Simulation summary

compound & system & method & remark & result \\
\hline
Si(111) terminated with one H per outermost Si atom & etch step (*Si)3SiH + HF(g) + H2O(g) → (*Si)2SiHF + *SiH + H2O(g) (HF breaking the Si-Si back bond, with H2O as the proton's relay), in-plane supercell area: 1.15 nm2 & r2SCAN+rVV10 & - & bond distance of the new Si–F bond in the final state 1.62 Å; bond distance of the new Si–H bond in the final state 1.49 Å \\
α-cristobalite SiO2(101) with 2.4 OSiMe3 and 2.4 OH per nm² & etch step (*O)Si(CH3)3 + FNO(g) → (*O)SiF(CH3)2 + CH3(NO)(g) (FNO replacing CH3), 1.63 nm² cell & r2SCAN+rVV10 & - & bond distance of the new Si–F bond in the final state 1.60 Å \\
H-terminated Si0.5Ge0.5(100)-(2×1) with one H per dimer atom & etch step (*Si)2SiF2 + HF(g) → (*Si)SiF3 + *SiH (HF breaking the Si-Si back bond; once the site has reacted with 1 HF), reacting Si initially bonded to two F (1.60, 1.61 Å) and two Si (2.34, 2.35 Å), breaking the 2.35 Å bond, cell area 1.22 nm² & r2SCAN+rVV10 & one random arrangement of the alloy & bond length d_Si–F in the product for the bond formed in the reaction 1.58 Å; bond length d_Si–H in the product for the bond formed in the reaction 1.49 Å \\
β-Si3N4(0001) with a mixed termination of 6.0 NH2 nm⁻² and 6.0 NH nm⁻² & etch step (*N)2(*NH)SiH + HF(g) → (*N)2(*NH)SiF + H2(g) (HF replacing H), lateral cell size: 1.50 nm² & r2SCAN+rVV10 & - & bond length d_Si–F in the product for the bond formed in the reaction 1.61 Å \\